Formula  Symmetry  Case  Theory  Remark  Debye temperature (elastic) [K]
Sr2CaIrS6  P21/c  -  PBEsol  -  273.8
ordered In0.6Ga0.4As0.4Sb0.6  No. 5  -  PET-MAD-S 1.6 (machine-learned potential)  -  230.7
NiCu5  No. 65  5 GPa  PBEsol  -  411.7
Nb5Sn  Cmmm  -  PBEsol  -  312.2
ordered K0.5Li1.5S  No. 166  -  vdW-DF-C09  -  374.0
Ag2CuAl  P4/mmm  -  r2SCAN  -  276.6
BaSiN2  I-42d  -  PBEsol  -  390.4
ordered La4PTe2Se0.5S0.5  No. 12  -  PBEsol  -  257.5
Na6H2ClF3  No. 8  -  r2SCAN  -  432.6
BaAu2  Cmmm  -  HSE06  -  148.8
Ru4ZnGa5  P4/mmm  -  r2SCAN  doubtful  391.2
Ba2BiAsO6  No. 225  -  LDA  -  422.0
Cu4Ag2Al9  P-1  -  EAM (force field)  -  357.4
Nb2WAl  P4/mmm  -  PBEsol  -  364.9
WPt6Ti5  Cmmm  -  PBEsol  -  368.7
PbSbAsO6  P312  on the lattice of BaSbAsO6  PBEsol  -  339.3
CdHgZn4Se6  No. 156  -  PBEsol  doubtful  219.0
tungsten diarsenide  No. 36  -  PET-MAD-S 1.6 (machine-learned potential)  -  398.6
ordered Sr2Al2.5Ga0.5  No. 38  -  PBEsol  -  289.4
Ti2SiGeO8  I-4m2  -  PBEsol  -  698.9
Co2C  Pbcn  -  PBEsol  -  560.5
Fr2KI3  No. 164  P3m1 ordered phase, 33% dissimilar pairs  PET-MAD-S 1.6+D3(BJ) (machine-learned potential)  -  97.96
Os2BC3  No. 42  -  r2SCAN  -  495.9
disodium oxide  No. 62  -  PBEsol  -  394.3
HfTi5Ga2O2  Amm2  -  PBEsol  -  464.1
Sc6ZrTiO2  Cm  -  PBEsol  -  444.2
zirconium germanate  No. 141  -  PBEsol  -  582.5
CdZnSeTe  Pmm2  -  PBEsol+D3(BJ)+U  -  199.0
RaSrSTe  No. 160  keeping the BaSrSTe lattice  HSE06  -  207.4
TaAg  P4/mmm  -  HSE06  -  251.9
TiAg2Al  No. 123  -  r2SCAN  -  336.2
Al4NP2As  Pm  -  GFN1-xTB (tight binding)  -  433.2